DFT results

Calculations on face-centered cubic gold (001) (10.3 Å film) with DFT (r2SCAN) yield a calculated band gap of 0.0 eV. As measured, bulk Au (Fm-3m) has a band gap of 0 eV (a metal, no gap).